Calculated properties

*SiBr$_2$CH$_3$ → *SiBrCH$_3$ + *Br over W(110) was studied in r2SCAN+rVV10//rev-vdW-DF2 (remark: the same calculation in rev-vdW-DF2 missed its lab check; further bonds break past the saddle; the top lies below the separated reactants or products), where its E$_a$ from the adsorbed reactant equals 0.00 eV.
Within r²SCAN, Mo at the coincidence interface of Ir(111) with Ta-terminated WC-type TaN(0001) (one solute atom per 1.02 nm², matched at 16:13 surface cells, rotated by 13.9°, TaN strained by 2.7% and 2.7%) (remark: this method missed its lab check; an idealized interface, with no sites tried inside the TaN; the host has moments that may be an artifact; the conductor would break within itself first) is found to have an effect of solute on work of separation, per solute atom, Rice-Wang (positive = cohesion-enhancing, negative = embrittling), TaN-side fracture surface carrying the solute of 1.77 eV and a segregation-induced change in W$_{sep}$ per unit area (solute staying on the TaN fracture surface) of 0.28 J/m^2.
Within r²SCAN, interstitial Be in Nb [Im-3m] is found to have a net Bader charge of beryllium of 0.05 e, a magnetic moment on the Be atom of 0 Bohr magnetons, a V$_{rel}$ of 13.1 Å^3 and a minimum Be-Nb distance of 2.21 Å.
Within r²SCAN, an O vacancy in amorphous In-Sb oxide (In:Sb = 5:1) (10 sampled sites that can trap electrons, Fermi level at the conduction band minimum) (remark: a learned potential made the glass; not checked against measurements) is found to have a fraction of sites where charge state +2 has the lowest formation energy of 100 %.
Within r2SCAN + T-matrix and Boltzmann transport, As on Si's site in beta-Si3N4 [P63/m] (charge -3, As relaxed off the site, like an interstitial beside a vacancy, no free-carrier scattering, 1e20 defects/cm³, averaged over directions) (remark: this method missed its lab check on dopants that give free carriers; the defect's scattering is probably a little low; this method makes the pure crystal's conductivity far too high) is found to have a κ$_L$ (300 K, boundary MFP 20 nm) of 14.8 W/m·K, a κ$_L$ (300 K, boundary MFP 100 nm) of 24.5 W/m·K and a κ$_L$ (300 K, boundary MFP 1000 nm) of 37.5 W/m·K.
Within r²SCAN, the I$_{\mathrm{C}}$ defect in B$_4$C [Cm] (site 2a, first coordination shell 4 × B, average site–B distance 1.56 Å) (remark: this charge state isn't settled) is found to have a closest iodine–boron distance, charge state +2 of 2.03 Å, a magnitude of the I displacement from its lattice site for defect charge +2 of 0.47 Å, a closest iodine–boron distance, charge state +1 of 2.03 Å, a magnitude of the I displacement from its lattice site for defect charge +1 of 0.49 Å, a closest iodine–boron distance, charge state -2 of 2.06 Å and a magnitude of the I displacement from its lattice site for defect charge -2 of 0.54 Å.
Re migration by the vacancy mechanism in HfC [Fm-3m] (on Hf's site, paired with a vacancy of Hf, rich limits set by the pure elements or spontaneous vacancies, ignoring other compounds) was studied in PBEsol on r2SCAN geometries (remark: the same calculation in r2SCAN missed its lab check; a lower path may be missing; diffusion in real samples may be far faster), where its activation energy of diffusion with equilibrium vacancies, Hf-rich equals 12.44 eV and its activation energy of diffusion with equilibrium vacancies, C-rich equals 11.23 eV.
a-ZrO$_2$/a-Al$_2$O$_3$ interface with a nearby oxygen vacancy (site in the amorphous Al$_2$O$_3$ film, 5.2 Å off interface 1, CN = 3 (Al)) was studied in HSE (remark: one site in one model; shallow levels aren't counted; a nearby site is lower; a lower state of another sort isn't counted; a lower structure may be missing), where its thermodynamically stable charge state with E$_F$ at the valence band maximum of amorphous ZrO$_2$ equals 2 e and its thermodynamically stable charge state for E$_F$ at the a-ZrO$_2$ CBM equals 0.00 e.
The O atom (of those within 4 Å) whose 1s level changes most at an O vacancy (charge +2) in amorphous In-Ga-O with In:Ga = 1:1 was studied in LAK ΔSCF on r2SCAN geometries (remark: not checked against measurements; a learned potential made the glass; without the cell's charged background, about 0.2 eV higher per unit of positive charge; some sites aren't minima in HSE06; some sites include a lasting rearrangement of the glass), where its O 1s core-level shift (CLS) averaged over 38 sites and referenced to the mean O binding energy in the defect-free film equals 0.34 eV, its O 1s core-level shift (CLS) from the mean O 1s BE of the defect-free film, minimum across 38 sites equals -0.83 eV, its highest O 1s core-level shift among 38 sites, relative to the mean O 1s binding energy of the defect-free film equals 1.26 eV, its O 1s core-level binding energy shift relative to the O average in the defect-free film, averaged over the 10 sites bonded to 2 In and 1 Ga equals 0.22 eV, its O 1s core-level binding energy shift relative to the O average in the defect-free film, averaged over the 3 sites bonded to 2 In and 2 Ga equals 0.95 eV and its mean O 1s binding energy of the 3 sites bound to 3 In minus that of all O atoms in the defect-free film equals -0.14 eV.
NH3 on Se's site in free-standing monolayer 2H-WSe2 was studied in rev-vdW-DF2 (remark: the same atoms are lower as another defect; not checked against measurements), where its formation energy when neutral (from N2 gas, H2 gas and solid Se) equals 1.71 eV.
The V$_{\mathrm{Hf}}$-H$_{\mathrm{i}}$ complex in m-HfO$_2$ (spin-polarized, total moment 1 μB at charge state 0 and 0 μB at charge state -1) was studied in HSE (remark: the host also self-traps holes; such energies were too low in their lab check), where its vertical emission energy for recombination of a valence band hole with the defect in charge state -1 equals 0.33 eV and its vertical photoionization energy for hole emission from charge state 0 equals 3.35 eV.
Within optB86b-vdW, a bilayer of GaSe-type Ga2SSe (S-Ga-Ga-Se from the bottom) on GaSe midway between AbbA BaaB and AbbA CbbC stacking (sites lettered from the bottom, anions in capitals, strained to a common lattice) (remark: not checked against measurements) is found to have an electrostatic potential difference (vacuum above minus vacuum below) of 249.3 mV.
Within r2SCAN+rVV10, the band of the Si-O stretch of O bonded to Hf and Si (mixed with the Hf-O stretch of O bonded to Hf and Si; one mode per cell) at the reacting site before the step O-HfBr3* + NH3 → O-HfBr2(NH2)* + HBr (earlier: HfBr4 binds at O-H and loses Br as HBr) on hydroxylated α-cristobalite SiO$_2$(101) (single silanols, 4.9 OH/nm²) (cell area 1.6 nm²) (remark: such values missed their lab check in r2SCAN+rVV10) is found to have a harm. freq. of 1024 cm-1 and an ω$_{harm}$ (D in place of H) of 1026 cm-1.
Within GGA-PBEsol, adsorbed Pd cluster of size n = 6 on Pt(111) (best structure from the search, no reaction with the substrate) (remark: the same calculation in r2SCAN+rVV10 missed its lab check) is found to have an island binding energy per atom with respect to well-separated adatoms (> 0 if bound) of 0.34 eV, an E_(N−1) + E$_1$ − E$_N$ (adsorbed clusters and isolated adatom) of 0.54 eV, an energy per atom relative to the bulk metal of 0.44 eV, an E$_b$ = (E$_{slab}$ + n E$_{atom}$ − E$_{cluster}$/slab)/n of 4.01 eV, an energy cost of dividing into two surface-bound clusters with 4 and 2 atoms of 0.84 eV and an energy cost of dividing into two surface-bound clusters with 3 and 3 atoms of 0.84 eV.
Within TASK on r2SCAN geometries, tetragonal SnO$_2$ (P42/mnm) with 4.17% of the Sn atoms replaced by Te (1.1×10²¹ cm⁻³) (periodic dopants in the neutral charge state, lattice vectors of the r2SCAN-relaxed undoped host, spin-orbit effects omitted) (remark: not checked against measurements) is found to have a valence-band shift ΔE$_v$ relative to the undoped crystal, aligned at the host cores of -0.018 eV, an unfolded weight at the valence band edge E$_v$ of 100 % and a Te contribution to the valence band maximum of 0.0 %.
The reaction Hf(NMe2)* + F* + HNMe2(g) → Hf(NMe2)2* + HF(g) at a top Hf atom (originally bonded to 6 F; already out on the surface, 6.3 Å from its lattice site) on fluorinated monoclinic HfO2(-111), with 18.3 F per nm² (in a rebuilt form of the surface, 1.31 nm² cell) was studied in r2SCAN+rVV10 (remark: not checked against measurements; includes a rearrangement of the surface; the surface has many rebuilt forms, and lower ones may exist; the surface is metastable, as it has a lower form), where its ligand uptake energy (negative = exothermic) equals 1.00 eV.